First-principles data

| crystal | case | method | remark | ⁷¹Ga quadrupole coupling C_Q (eQV_zz/h) [MHz] |
|---|---|---|---|---|
| amorphous InGaZnO4 generated with a cooling rate of 270 K/ps | Ga atom (bonded to 4 O at 1.78 to 1.87 Å), pristine, quenched model 2 | LAK on r²SCAN geometries | such values missed their lab check; a learned potential made the glass; the sign means little, as η is near 1 | -17.5 |